First-principles data

Q: What does HSEsol give for the MnFePtNi3 (110) surface [P4mm] (5.6 Å film)?
A: The DOS within ~0.2 eV of EF is 0.285 states/eV per atom, the spin polarization near the Fermi level is -31.99 % and the largest atomic spin magnetic moment is 4.229 Bohr magnetons.

Q: What does DFT (PBEsol) give for the AlBN2 (11-20) surface [R3m] (8.5 Å film)?
A: The specific surface energy is 1.35 J/m^2.